First-principles data

ZnRuMnV(1 1 0) surface (F4̄3m, #216) (slab thickness = 6.2 Å) was studied in PBEsol+DMFT, where its calculated energy gap equals 0.00 eV.
Ni₆GeTe₂ (I4mm, #107) was studied in r²SCAN, where its wavenumber of the lowest-lying optical phonon at the Brillouin zone centre (negative if imaginary) equals 74.84 1/cm.
Within PBEsol, the (010) surface of LaCuO3 (Pbcm) (12.6 Å film) is found to have a calculated energy gap of 0.60 eV.
CoSb₂O₆(101̄1) surface (P3̄1m, #162) (slab thickness = 9.4 Å) was studied in PBEsol (remark: not the ground state), where its largest local magnetic moment (spin contribution) equals 2.625 μB.
W₂Nb₂TaSi₁₀ (Fmmm, #69) was studied in r²SCAN, where its calculated energy gap equals 0.00 eV.
Within PBEsol, PdRuCr₂Nb₄ (Pm, #6) is found to have a volume per atom of 15.3 Å³/atom.
Within PBEsol, Mo₂WNbC₂(0 0 1) surface (P2₁, #4) (slab thickness = 12.1 Å) is found to have a work function φ of 3.98 eV.
Within r²SCAN, a neutral Ar interstitial in LaPt2Zn4 (P42/mnm) (28-atom cell) is found to have a largest displacement magnitude among host-lattice atoms of 0.493 angstrom.
NiMn₃(0001) surface (P6₃/mmc, #194) (slab thickness = 7.8 Å) was studied in r²SCAN, where its work function φ equals 5.35 eV.
CrMo₈W₂(1 0 0) surface (C2/m, #12) (slab thickness = 7.6 Å) was studied in r²SCAN+rVV10, where its E_surf equals 4.09 J m⁻².
Substitutional Hg on the Zn site in stannite InZn₂CuS₄ (I4̄2m, #121) (1-in-8 replacement) was studied in GW (G₀W₀@HSE06), where its calculated maximum bandgap in the neighbourhood of the Fermi energy equals 1.831 eV and its calculated gap between the highest occupied and lowest unoccupied levels equals 1.831 eV.
Within MACE-MPA-0 (machine-learned potential), MnFe3Co (Cm) is found to have a volume per atom of 11.6 Å³/atom.
Neutral interstitial Y in Sc₆YLa (P6̄m2, #187) (24-atom cell, μi = μi(pure element)) was studied in MS0 (remark: doubtful: it includes the strain energy of another functional's geometry), where its defect formation enthalpy ΔHf equals 1.67 eV.
Within LDA, Cr2AgS4 (C2/m) (remark: doubtful: it includes the strain energy of another functional's geometry) is found to have a ΔEf of -0.61 eV per atom.
Substitutional Bi on the Te site (site 3 of 3) in Zr₂HfSe₃Te₃ (P3m1, #156) (1-in-12 replacement) was studied in r²SCAN+D3(BJ), where its unit-cell parameter a equals 3.843 angstrom, its unit-cell edge length c equals 19.67 angstrom, its average of the 3 shortest interatomic distances from the doping site equals 3.030 angstrom and its lattice volume change on a per-atom basis equals -0.194 %.
Within r²SCAN+D3(BJ), Ta₂Hf₃Se₁₀ (C2/m, #12) is found to have a unit-cell parameter a of 31.55 angstrom, a cell length b of 3.636 angstrom, a unit-cell edge length c of 6.223 angstrom, a volumetric mass density of 7.849 g/cm3, a mean NN distance of 2.621 angstrom and a lattice angle β of the conventional cell of 90.28 degrees.
Substitutional Ge on the Bi site in BiLaO₄ (P2₁/c, #14) (1-in-4 replacement) was studied in r²SCANh, where its calculated gap between the highest occupied and lowest unoccupied levels equals 1.961 eV, its net spin magnetisation per cell equals 1 μB and its largest local magnetic moment (spin contribution) equals 0.756 μB.
Within LDA, substitutional Si on the Ge site (12-fold site) in LaGe₃ (R3̄m, #166) (Si doping level: 11.1%) is found to have a N(E) within ~0.4 eV of EF of 0.404 states/eV per atom.
Within PBEsol+SOC, Y₃Se₂(101̄1) surface (R3̄c, #167) (slab thickness = 14.2 Å) is found to have a work function φ of 3.13 eV.
Within PET-OMat-S (machine-learned potential), GaZn₈Ag₂(1 0 0) surface (C2/m, #12) (slab thickness = 13.4 Å) is found to have an E_surf of 0.84 J m⁻².
SnMgPAs (Cc, #9) was studied in GW (G₀W₀@PBEsol), where its calculated energy gap equals 1.56 eV.
A neutral C vacancy (next to 4 Nb and 2 Ta) in TiNb4TaC6 (P1) (36-atom cell, from the pure elements) was studied in r²SCAN, where its defect formation enthalpy ΔHf equals 0.39 eV.
Ti6V6MnCu2 (Fmmm) was studied in PET-OMat-S (machine-learned potential), where its polycrystalline transverse sound velocity equals 2.314 km s⁻¹ and its Debye temperature from elastic constants equals 320.6 K.
GaIr₂Ti₈(1 1 0) surface (C2/m, #12) (slab thickness = 8.2 Å) was studied in PBEsol, where its work function φ equals 3.52 eV.